HSE06+D3(BJ) run on C6H2F4 in P21/c finished: calculated minimum vertical band gap = 5.315 eV
MS-PBEl run on Ti5Mo4Fe in P4/mmm (remark: doubtful: it includes the strain energy of another functional's geometry) finished: E_f = -0.07 eV per atom